With DD-r²SCAN, we obtain for a N-on-Al antisite (NAl) in Al1 N1 (net spin 1 μB at charge +1 and 0 μB at charge 0) (remark: other motions may carry the capture; the carrier changes its orbital on the way; such barriers missed their lab check, and real ones can be far lower) a Marcus barrier for conduction-band electron capture by the +1 charge state of 1.30 eV.
With transition-state theory on rev-vdW-DF2//r²SCAN+rVV10, we obtain for the reaction OH* + tBuCOOH → O2CtBu* + H2O (tBuCOOH = pivalic acid) on OH-terminated amorphous Al2O3 (7.2 OH nm⁻²) (1.11 nm² cell, gas at 10 Pa) (remark: this method missed its lab check on sticking probabilities; includes a surface proton's move; one patch of a glass that a learned potential made; the slab has a lower form; with estimated vibrations) a log10(k/s⁻¹) from the adsorbed state at 250 °C of 8.6.
Calculations on an In atom (bonded to 6 O; to 5 O without the defect; 3.70 Å from the defect) at an O vacancy holding one H (charge +1; as H on metal; the missing O was bonded to 3 In and 1 Ga; nearest metals In at 2.1 Å, In at 2.4 Å, In at 2.5 Å, Ga at 3.2 Å and Ga at 3.4 Å) in amorphous In-Ga oxide (In:Ga = 3:1) with r²SCAN (remark: not checked against measurements; a learned potential made the glass; includes a lasting rearrangement of the glass; without the cell's charged background, about 0.2 eV higher per unit of positive charge; with the core hole its sign may differ) yield an In 1s XPS binding energy shift (initial-state approximation) referenced to the mean of all In sites in the defect-free film of -0.14 eV and an initial-state chemical shift of the In 1s XPS binding energy from the same atom's defect-free value of -0.04 eV.
With r²SCAN on HSE06 geometries, we obtain for H in an interstitial position (H_{i}) in h-BN (at the measured lattice, charge 0, spin 1/2, about C3v symmetry, nucleus: N with 3 B at 1.44 to 1.48 Å, 2.13 Å from the atom with the most spin, mean of 3 alike) (remark: this charge is never the stable one; in a test radical the isotropic part was over 25% off the all-electron value) an isotropic hyperfine parameter A_iso of ¹⁴N of 16.0 MHz and a dipolar hyperfine coupling T of ¹⁴N (A∥ = A_iso + 2T) of 6.49 MHz.